crystal	space group	system	theory	remark	emission linewidth at 0 K for hole capture by the -5 charge state [eV]
monoclinic HfO2	P21/c	Ir on Hf's site, net spin 1 μB at charge -4 and 0 μB at charge -5, in a metastable form at charge -5	DD-r2SCAN	one charge is never the lowest (negative U); an unsure charge correction; the host also self-traps holes; such values missed their lab check	0.51